DFT results

| crystal | symmetry | theory | result |
|---|---|---|---|
| Sc8Te4Se3S | R-3m | r²SCAN | ⟨V_Bader⟩(Sc) 12.0 Å^3; ⟨V_Bader⟩(Te) 37.0 Å^3; ⟨V_Bader⟩(Se) 29.7 Å^3; ⟨V_Bader⟩(S) 26.4 Å^3 |
| LiTaSe3 | C2 | r²SCAN | ⟨V_Bader⟩(Li) 3.8 Å^3; ⟨V_Bader⟩(Ta) 13.5 Å^3; ⟨V_Bader⟩(Se) 33.4 Å^3 |
| Ga(OH)3 | R-3 | r²SCAN | ⟨V_Bader⟩(Ga) 7.0 Å^3; ⟨V_Bader⟩(O) 13.3 Å^3; ⟨V_Bader⟩(H) 1.5 Å^3 |
| ScZr3Sb2 | I4mm | r²SCAN | ⟨V_Bader⟩(Sc) 12.9 Å^3; ⟨V_Bader⟩(Zr) 18.8 Å^3; ⟨V_Bader⟩(Sb) 33.8 Å^3 |
| ordered ZnGa0.75Al0.25 | C2/m | r²SCAN | ⟨V_Bader⟩(Zn) 15.9 Å^3; ⟨V_Bader⟩(Ga) 19.2 Å^3; ⟨V_Bader⟩(Al) 15.3 Å^3 |
| La6CN3F2 | C2/m | r²SCAN | ⟨V_Bader⟩(La) 21.7 Å^3; ⟨V_Bader⟩(C) 20.1 Å^3; ⟨V_Bader⟩(N) 16.1 Å^3; ⟨V_Bader⟩(F) 13.3 Å^3 |
| Mg2CuAu4In | R-3m | r²SCAN | ⟨V_Bader⟩(Mg) 5.5 Å^3; ⟨V_Bader⟩(Cu) 12.3 Å^3; ⟨V_Bader⟩(Au) 24.3 Å^3; ⟨V_Bader⟩(In) 17.3 Å^3 |
| Ba2RhZn | P6_3/mmc | r²SCAN+rVV10 | ⟨V_Bader⟩(Ba) 46.7 Å^3; ⟨V_Bader⟩(Rh) 30.4 Å^3; ⟨V_Bader⟩(Zn) 20.8 Å^3 |